Simulation summary

Q: What does r²SCAN give for a (10-17)-oriented Mg13InTe7Se7 surface (space group R3)?
A: The surface energy is 0.51 J/m2.